DFT results

crystal  system  method  remark  molecular adsorption energy (negative if bound) [eV]
bare Cu(111)  MoCl5 adsorbed on a full inhibitor layer of acetylacetone (enol) (bound by Hacac → C5H7O2* + ½ H2; 2.7 per nm²), less one molecule per cell,, 1.48 nm² cell  r2SCAN+rVV10  not checked against measurements  -4.31
bare Ru(0001)  bis(ethylcyclopentadienyl)ruthenium adsorbed on a full inhibitor layer of trimethoxy(propyl)silane (bound by Si(nPr)(OMe)3 → SiC6H15O3* + ½ H2; 1.9 per nm²), 1.57 nm² cell  r2SCAN+rVV10  not checked against measurements  -0.86
methylated amorphous SiO2 with 2.8 Si-CH3/nm² and 1.4 OH/nm² (model of SiOCH)  bis(cyclopentadienyl)ruthenium adsorbed on a full inhibitor layer of acetic acid (bound by AcOH + OH* → C2H3O2* + H2O; 0.7 per nm²), A = 1.45 nm² per cell  r2SCAN+rVV10  not checked against measurements; one patch of a glass that a learned potential made; the slab may have a lower form  -0.57
2×1-reconstructed Si(100) with both atoms of each dimer terminated by one H apiece  MoCl5 adsorbed, A = 1.18 nm² per cell  rev-vdW-DF2//r2SCAN+rVV10  not checked against measurements  -0.72
clean W(110)  tetraisopropoxohafnium adsorbed on a full inhibitor layer of acetic acid (bound by AcOH → C2H3O2* + ½ H2; 7.4 per nm²), A = 1.48 nm² per cell  r2SCAN+rVV10  not checked against measurements  -0.90
amorphous WO3 with 4.1 OH/nm² (model of the native oxide on W)  bis(tert-butylimido)bis(dimethylamido)molybdenum adsorbed, A = 1.46 nm² per cell  HSE06-D3(BJ)//r2SCAN+rVV10  not checked against measurements; one patch of a glass that a learned potential made  -1.30
β-Si3N4(0001) surface with OH and NH densities of 6.0 and 6.0 nm⁻², respectively  aniline adsorbed, A = 1.50 nm² per cell  r2SCAN+rVV10  not checked against measurements; the slab has a lower form  -0.78
AlN(0001) surface terminated by NH2 on three quarters of the top Al and by NH3 on the remaining quarter  (1,3-cyclohexadiene)(p-cymene)ruthenium adsorbed, A = 1.00 nm² per cell  rev-vdW-DF2//r2SCAN+rVV10  not checked against measurements; crowded by its periodic images; the polar slab has an unscreened field  -0.78
clean (100)-oriented TiN surface  WCl5 adsorbed on a full inhibitor layer of aniline (bound by aniline → C6H6N* + ½ H2; 4.5 per nm²), less one molecule per cell,, A = 1.78 nm² per cell  optB88-vdW//r2SCAN+rVV10  not checked against measurements; the adsorbed precursor is ionized, so this holds only at about one per cell  -1.11
amorphous HfO2 with 6.7 OH per nm²  dimethylbis(methylcyclopentadienyl)hafnium adsorbed on a full inhibitor layer of bis(dimethylamino)dimethylsilane (bound by SiMe2(NMe2)2 + H* → SiC4H12N* + C2H7N; 1.7 per nm²), 1.19 nm² cell  HSE06-D3(BJ)//r2SCAN+rVV10  not checked against measurements; crowded by its periodic images; one patch of a glass that a learned potential made  -0.82
clean Mo(110)  MoCl5 adsorbed on a full inhibitor layer of pentanenitrile (bound by BuCN → C5H8N* + ½ H2; 2.6 per nm²), A = 1.54 nm² per cell  rev-vdW-DF2//r2SCAN+rVV10  not checked against measurements  -1.72
OH-terminated amorphous TiO2 (4.1 OH nm⁻²)  HfCl4 adsorbed on a full inhibitor layer of aniline (bound by aniline + OH* → C6H6N* + H2O; 2.7 per nm²), less one molecule per cell,, A = 1.46 nm² per cell  r2SCAN+rVV10  not checked against measurements; one patch of a glass that a learned potential made  -2.39